Computed values

Within r²SCAN shifted to the HSE06 gap, AlTeO3F (No. 14) is found to have a direct absorption onset at α = 1 μm⁻¹ of 5.50 eV, a computed energy difference ΔE (absorption onset minus band gap) of 0.01 eV, a direct absorption onset at α = 10 μm⁻¹ of 5.72 eV, an absorption coefficient at 589 nm from direct transitions of 0.00 per μm and an ideal PCE at 0.5 μm absorber thickness (direct transitions only) of 0.0 %.
Within r²SCAN+U+rVV10, KCrBrCl2 (P4/mmm) is found to have a main component Vzz of the EFG tensor at K of 0.46 ×10²¹ V/m², a ηQ(K) of 0.00, a magnitude of e²qQ/h at the K site of 0.666 MHz, a K NQR frequency ν_NQR (highest line) of 0.333 MHz, a main component Vzz of the EFG tensor at Br of 23.2 ×10²¹ V/m² and a ηQ(Br) of 0.00.
Within r²SCAN+U, MoMgF5 (No. 15) is found to have a number of 4d electrons per molybdenum atom in filled states of 3.8, a VBM-referenced center of mass of the occupied Mo 4d partial DOS of -2.62 eV, a number of 2p electrons per fluorine atom in filled states of 5.7 and a VBM-referenced center of mass of the occupied F 2p partial DOS of -4.53 eV.
Within r²SCAN with spin–orbit coupling, Cs2Se2O5 (No. 8) is found to have a spin-splitting energy ΔE (VB) of 0.00 meV and a magnitude of the conduction-band spin splitting of 12 meV.